amorphous Al2O3 with 7.2 OH per nm², reaction O-H* + Mo(MeCp)(CO)2(NO) → O-Mo(CO)2(NO)* + MeCpH (Mo(MeCp)(CO)2(NO) = dicarbonyl(methylcyclopentadienyl)(nitrosyl)molybdenum) at a full inhibitor layer of acetylacetone (enol) (bound by Hacac + OH* → C5H7O2* + H2O; 3.6 per nm²), less one molecule per cell,, 1.11 nm² cell, gas at 10 Pa by transition-state theory on ωB97M-V//r2SCAN+rVV10 (remark: not checked against measurements; one patch of a glass that a learned potential made; the slab has a lower form; with estimated vibrations) → common logarithm of the net per-site reaction rate in s⁻¹ at 150 °C, competition from other reactions ignored -18.0, common logarithm of the net per-site reaction rate in s⁻¹ at 250 °C, competition from other reactions ignored -15.0, common logarithm of the net per-site reaction rate in s⁻¹ at 350 °C, competition from other reactions ignored -12.9
a-HfO2 with an OH site density of 6.7 sites/nm², reaction [CH3O3S]* + HfCl4 → Cl* + [CH3O3S]HfCl3* at a full inhibitor layer of methanesulfonic acid (bound by MeSO3H + OH* → CH3SO3* + H2O; 4.2 per nm²), less one molecule per cell,, 1.19 nm² supercell, gas pressure 10 Pa by transition-state theory on HSE06-D3(BJ)//r2SCAN+rVV10 (remark: not checked against measurements; one patch of a glass that a learned potential made; other bonds change too; the product can fall back, so it assumes a further step that takes 1 s; the reference layer relaxed to a lower form; with estimated vibrations) → common logarithm of the net per-site reaction rate in s⁻¹ at 150 °C, competition from other reactions ignored -5.6, common logarithm of the net per-site reaction rate in s⁻¹ at 250 °C, competition from other reactions ignored -5.5, common logarithm of the net per-site reaction rate in s⁻¹ at 350 °C, competition from other reactions ignored -6.7
amorphous SiO2 with 4.1 OH per nm², carrying the product of O-H* + Mo(PhEt)2 → O-Mo(PhEt)(PhEt·H)*, reaction Mo(PhEt)(PhEt·H)* + H2 → MoH(PhEt)(PhEt·H)* + H* (with that H on an atom that held the fragment), 1.45 nm² supercell, gas pressure 10 Pa by transition-state theory on HSE06-D3(BJ)//r2SCAN+rVV10 (remark: not checked against measurements; a by-product's leaving isn't counted; a lower path may exist; a product has no bond to the surface, and might desorb; a structure isn't fully relaxed; one patch of a glass that a learned potential made; other bonds change too; the precursor's own reaction is doubtful; the product can fall back, so it assumes a further step that takes 1 s; the saddle covers only part of the step; the slab has a lower form) → common logarithm of the net per-site reaction rate in s⁻¹ at 150 °C, competition from other reactions ignored -8.8, common logarithm of the net per-site reaction rate in s⁻¹ at 250 °C, competition from other reactions ignored -8.9, common logarithm of the net per-site reaction rate in s⁻¹ at 350 °C, competition from other reactions ignored -9.2, common logarithm of the net per-site reaction rate in s⁻¹ at 450 °C, competition from other reactions ignored -9.4
bare TiN(100), reaction [C4H9S]* + RuCp2 → C5H5* + [C4H9S]Ru(C5H5) (RuCp2 = bis(cyclopentadienyl)ruthenium) at a full inhibitor layer of butanethiol (bound by BuSH → C4H9S* + ½ H2; 5.6 per nm²), less one molecule per cell,, 1.78 nm² cell, gas at 10 Pa by transition-state theory on r2SCAN+rVV10 (remark: not checked against measurements; from a constrained structure, not a true saddle; the final products' energy is unknown; the reference layer relaxed to a lower form; with estimated vibrations) → common logarithm of the net per-site reaction rate in s⁻¹ at 150 °C, competition from other reactions ignored -47.7, common logarithm of the net per-site reaction rate in s⁻¹ at 250 °C, competition from other reactions ignored -38.5, common logarithm of the net per-site reaction rate in s⁻¹ at 350 °C, competition from other reactions ignored -32.2
H-terminated Si(100)-(2×1), one H per surface dimer atom, reaction Si-H* + SiMe3(NMe2) → Si-SiMe3* + HNMe2 (SiMe3(NMe2) = (dimethylamino)trimethylsilane), 1.18 nm² supercell, gas pressure 10 Pa by transition-state theory on rev-vdW-DF2//r2SCAN+rVV10 (remark: this method missed its lab check on sticking probabilities) → common logarithm of the net per-site reaction rate in s⁻¹ at 150 °C, competition from other reactions ignored -12.7, common logarithm of the net per-site reaction rate in s⁻¹ at 250 °C, competition from other reactions ignored -10.6, common logarithm of the net per-site reaction rate in s⁻¹ at 350 °C, competition from other reactions ignored -9.2, common logarithm of the net per-site reaction rate in s⁻¹ at 450 °C, competition from other reactions ignored -8.2
a-Ta2O5 with an OH site density of 4.7 sites/nm², reaction OH* + Hacac → acac* + H2O (Hacac = acetylacetone (enol)), 1.27 nm² supercell, gas pressure 10 Pa by transition-state theory on rev-vdW-DF2//r2SCAN+rVV10 (remark: this method missed its lab check on sticking probabilities; one patch of a glass that a learned potential made; the slab has a lower form) → common logarithm of the net per-site reaction rate in s⁻¹ at 150 °C, competition from other reactions ignored 4.4, common logarithm of the net per-site reaction rate in s⁻¹ at 250 °C, competition from other reactions ignored 4.4, common logarithm of the net per-site reaction rate in s⁻¹ at 350 °C, competition from other reactions ignored 4.2, common logarithm of the net per-site reaction rate in s⁻¹ at 450 °C, competition from other reactions ignored 3.8
AlN(0001) with 0.75 ML NH2 and 0.25 ML NH3 on the surface Al atoms, after the reaction N-H* + MoO2Cl2 → N-MoO2Cl* + HCl, reaction MoO2Cl* + H2 → MoHO2* + HCl, 1.00 nm² supercell, gas pressure 10 Pa by transition-state theory on HSE06-D3(BJ)//r2SCAN+rVV10 (remark: not checked against measurements; the adsorbed by-product has given its proton to another atom; the polar slab has an unscreened field; the precursor's own reaction is doubtful; the reference surface relaxed to a lower form) → common logarithm of the net per-site reaction rate in s⁻¹ at 150 °C, competition from other reactions ignored -15.2, common logarithm of the net per-site reaction rate in s⁻¹ at 250 °C, competition from other reactions ignored -11.9, common logarithm of the net per-site reaction rate in s⁻¹ at 350 °C, competition from other reactions ignored -9.7, common logarithm of the net per-site reaction rate in s⁻¹ at 450 °C, competition from other reactions ignored -8.1
1 ML H(fcc)/Co(0001), reaction BuSH → SBu* + H* (by S-H scission; BuSH = butanethiol), 0.84 nm² supercell, gas pressure 10 Pa by transition-state theory on optB88-vdW//r2SCAN+rVV10 (remark: r2SCAN+rVV10 missed its lab check on sticking probabilities; assumes that the H is carried off) → common logarithm of the net per-site reaction rate in s⁻¹ at 150 °C, competition from other reactions ignored -5.5, common logarithm of the net per-site reaction rate in s⁻¹ at 250 °C, competition from other reactions ignored -4.7, common logarithm of the net per-site reaction rate in s⁻¹ at 350 °C, competition from other reactions ignored -4.1, common logarithm of the net per-site reaction rate in s⁻¹ at 450 °C, competition from other reactions ignored -3.6
bare (0001) face of ruthenium, reaction [C2H5O]* + HfI4 → I* + [C2H5O]HfI3 at a full inhibitor layer of ethanol (bound by EtOH → C2H5O* + ½ H2; 5.7 per nm²), 1.57 nm² supercell, gas pressure 10 Pa by transition-state theory on rev-vdW-DF2//r2SCAN+rVV10 (remark: not checked against measurements; a lower path may exist; from a constrained structure, not a true saddle; the separated products may be too high; the top may be a constrained point on the way into the layer; with estimated vibrations) → common logarithm of the net per-site reaction rate in s⁻¹ at 150 °C, competition from other reactions ignored -10.5, common logarithm of the net per-site reaction rate in s⁻¹ at 250 °C, competition from other reactions ignored -8.7, common logarithm of the net per-site reaction rate in s⁻¹ at 350 °C, competition from other reactions ignored -7.5
amorphous TiO2 with 4.1 OH per nm², reaction O-H* + MoCl5 → O-MoCl4* + HCl at a full inhibitor layer of bis(dimethylamino)dimethylsilane (bound by SiMe2(NMe2)2 + H* → SiC4H12N* + C2H7N; 2.0 per nm²), 1.46 nm² cell, gas at 10 Pa by transition-state theory on HSE06-D3(BJ)//r2SCAN+rVV10 (remark: not checked against measurements; its electronic state is in doubt; one patch of a glass that a learned potential made; the adsorbed precursor is ionized, so this holds only at about one per cell; with estimated vibrations) → common logarithm of the net per-site reaction rate in s⁻¹ at 250 °C, competition from other reactions ignored 2.6, common logarithm of the net per-site reaction rate in s⁻¹ at 400 °C, competition from other reactions ignored 2.0, common logarithm of the net per-site reaction rate in s⁻¹ at 550 °C, competition from other reactions ignored 1.6
bare (111) face of copper, reaction [C2H5S]* + Ru(EtCp)2 → EtCp* + [C2H5S]Ru(EtCp) (Ru(EtCp)2 = bis(ethylcyclopentadienyl)ruthenium) at a full inhibitor layer of ethanethiol (bound by EtSH → C2H5S* + ½ H2; 6.1 per nm²), less one molecule per cell,, 1.48 nm² supercell, gas pressure 10 Pa by transition-state theory on rev-vdW-DF2//r2SCAN+rVV10 (remark: not checked against measurements; a lower path may exist; from a constrained structure, not a true saddle; with estimated vibrations) → common logarithm of the net per-site reaction rate in s⁻¹ at 150 °C, competition from other reactions ignored -41.5, common logarithm of the net per-site reaction rate in s⁻¹ at 250 °C, competition from other reactions ignored -33.7, common logarithm of the net per-site reaction rate in s⁻¹ at 350 °C, competition from other reactions ignored -28.3
amorphous MoO3 with 4.1 OH per nm² (a model of molybdenum's native oxide), reaction MoO2Br2 → MoO2Br* + Br*, 1.46 nm² cell, gas at 10 Pa by transition-state theory on rev-vdW-DF2//r2SCAN+rVV10 (remark: this method missed its lab check on sticking probabilities; from a constrained structure, not a true saddle; one patch of a glass that a learned potential made; the product can fall back, so it assumes a further step that takes 1 s; with estimated vibrations) → common logarithm of the net per-site reaction rate in s⁻¹ at 150 °C, competition from other reactions ignored -8.9, common logarithm of the net per-site reaction rate in s⁻¹ at 250 °C, competition from other reactions ignored -9.9, common logarithm of the net per-site reaction rate in s⁻¹ at 350 °C, competition from other reactions ignored -10.6, common logarithm of the net per-site reaction rate in s⁻¹ at 450 °C, competition from other reactions ignored -11.0
bare (110) face of tungsten, reaction AlMe2(OiPr) → AlMe(OiPr)* + Me* (AlMe2(OiPr) = isopropoxodimethylaluminium) at a full inhibitor layer of bis(dimethylamino)dimethylsilane (bound by SiMe2(NMe2)2 → SiC4H12N* + C2H6N*; 1.3 per nm²), 1.48 nm² supercell, gas pressure 10 Pa by transition-state theory on r2SCAN+rVV10 (remark: not checked against measurements; from a constrained structure, not a true saddle; other bonds change too; the inhibitors move aside, over an unknown barrier; the top may be a constrained point on the way into the layer; with estimated vibrations) → common logarithm of the net per-site reaction rate in s⁻¹ at 150 °C, competition from other reactions ignored -12.2, common logarithm of the net per-site reaction rate in s⁻¹ at 250 °C, competition from other reactions ignored -10.3, common logarithm of the net per-site reaction rate in s⁻¹ at 350 °C, competition from other reactions ignored -9.0
amorphous Si3N4, surface groups: 4.3 NH2/nm² + 4.3 NH/nm², reaction [C2H3O2]* + Mo(PhEt)2 → [C2H3O2]Mo(PhEt)* + PhEt (Mo(PhEt)2 = bis(ethylbenzene)molybdenum) at a full inhibitor layer of acetic acid (bound by AcOH + NH2* → C2H3O2* + NH3; 4.3 per nm²), less one molecule per cell,, 1.16 nm² supercell, gas pressure 10 Pa by transition-state theory on r2SCAN+rVV10 (remark: not checked against measurements; from a constrained structure, not a true saddle; its edge-sharing tetrahedra may be unusually reactive; one patch of a glass that a learned potential made; the constraint may raise the top; the slab has a lower form; with estimated vibrations) → common logarithm of the net per-site reaction rate in s⁻¹ at 150 °C, competition from other reactions ignored -14.7, common logarithm of the net per-site reaction rate in s⁻¹ at 250 °C, competition from other reactions ignored -12.4, common logarithm of the net per-site reaction rate in s⁻¹ at 350 °C, competition from other reactions ignored -10.9
bare Mo(110), reaction C4H4N* + H2 → pyrrole + H* at a full inhibitor layer of pyrrole (bound by pyrrole → C4H4N* + ½ H2; 4.6 per nm²), 1.54 nm² cell, gas at 10 Pa by transition-state theory on rev-vdW-DF2//r2SCAN+rVV10 (remark: r2SCAN+rVV10 missed its lab check on layers' densities and losses; a higher saddle may lie on the way; the loss may only thin the layer) → common logarithm of the net per-site reaction rate in s⁻¹ at 150 °C, competition from other reactions ignored -4.7, common logarithm of the net per-site reaction rate in s⁻¹ at 250 °C, competition from other reactions ignored -3.2, common logarithm of the net per-site reaction rate in s⁻¹ at 350 °C, competition from other reactions ignored -2.2, common logarithm of the net per-site reaction rate in s⁻¹ at 450 °C, competition from other reactions ignored -1.5
a-WO3 surface (4.1 OH nm⁻²) representing the native oxide of tungsten, reaction O-H* + Ru(EtCp)2 → O-Ru(EtCp)* + EtCpH (Ru(EtCp)2 = bis(ethylcyclopentadienyl)ruthenium), 1.46 nm² supercell, gas pressure 10 Pa by transition-state theory on HSE06-D3(BJ)//r2SCAN+rVV10 (remark: r2SCAN+rVV10 missed its lab check on sticking probabilities; a lower path may exist; one patch of a glass that a learned potential made) → common logarithm of the net per-site reaction rate in s⁻¹ at 150 °C, competition from other reactions ignored -5.5, common logarithm of the net per-site reaction rate in s⁻¹ at 250 °C, competition from other reactions ignored -3.4, common logarithm of the net per-site reaction rate in s⁻¹ at 350 °C, competition from other reactions ignored -2.2, common logarithm of the net per-site reaction rate in s⁻¹ at 450 °C, competition from other reactions ignored -1.4